Formula & Symmetry & Theory & Remark & Result \\
\hline
Nb2WO7 & I-4m2, no. 119 & r²SCAN & the magnetic order is undecided & largest atomic moment 0.54 μB; magnetisation 0.11 T; size of the spin polarisation at Fermi level 27 %; lead of parallel spins over the best other order 1.5 meV per magnetic atom \\
CaCoH3 & Pm-3m, no. 221 & GGA-PBEsol & - & largest atomic moment 0.95 μB; magnetisation 0.00 T; lead of parallel spins over the best other order -29 meV per magnetic atom \\